First-principles data

| compound | space group | system | functional | energy of a vacancy of Al with the RPA's correction [eV] |
|---|---|---|---|---|
| YAlC | Cmcm | neutral Al vacancy | r²SCAN+rVV10 with the RPA's correction | 3.39 |
| GaAl3O6 | P-1 | neutral aluminum vacancy (V_Al) | r²SCAN with the RPA's correction | 13.36 |
| α-alumina | R-3c | neutral aluminum vacancy (V_Al) | r²SCAN with the RPA's correction | 13.91 |